First-principles data

r2SCAN run on ScAl7N8 (Cm), interstitial As, an ordered alloy finished: QTAIM charge of the As atom with the defect in the +5 charge state = 2.22 e, QTAIM charge of the As atom with the defect in the +3 charge state = 1.25 e, QTAIM charge of the As atom with the defect in the +1 charge state = -0.04 e, QTAIM charge of the As atom with the defect in the 0 charge state = -0.48 e, QTAIM charge of the As atom with the defect in the -1 charge state = -1.14 e